Compound  Space group  System  measured  Theory  Remark  Result
cubic MgO  Fm-3m, #225  (001) slab, 4.3 Å thick layer  bulk MgO (Fm-3m): band gap = 7.8 eV (direct)  LDA (VWN)  -  calculated minimum direct band gap 3.338 eV
cubic Mn  Fm-3m, #225  (111) slab, 14.2 Å thick layer  -  revPBE  doubtful  density of states N(E) averaged over approximately E<sub>F</sub> ± 0.2 eV 1.276 states/eV per atom
Na2CuP  Cmcm  Se substituting for P, 1 in 8  -  GGA-PBEsol  -  substitutional energy -0.33 eV
NbMoN2  P-6m2  (11-20) surface, 5.9 Å film  -  GGA-PBE  -  density of states N(E) averaged over approximately E<sub>F</sub> ± 0.2 eV 0.525 states/eV per atom
Pb5S2Se2Te  R-3m  -  -  MACE-MPA-0 (machine-learned potential)  -  average volume per atom 30.0 A^3/atom
CsCl-type CuY  -  (110) slab, 9.7 Å thick layer  -  r²SCAN  -  density of states N(E) averaged over approximately E<sub>F</sub> ± 0.2 eV 0.829 states/eV per atom
iridarsenite (IrAs2)  P21/c  (010) surface, 9.1 Å film  -  GGA-PBE  doubtful: it includes the strain energy of another functional's geometry  E<sub>surf</sub> 1.42 J/m²
monoclinic Ge<sub>5</sub>SiTa<sub>3</sub>  C2, #5  (001) slab, 13.5 Å thick layer  -  GGA-PBEsol  doubtful: it includes the strain energy of another functional's geometry  E<sub>surf</sub> 1.95 J/m²